Simulation summary

NaPrTe2 (Fd-3m), (210) surface, ending in Pr0.5Te0.5 (out of NaPrTe2) over NaPr0.5Te1.5 (out of NaPrTe2) and NaPrTe2, from the bulk band edges
functional: r²SCAN+rVV10
remark: 4f levels left out
CBM depth below vacuum: 3.07 eV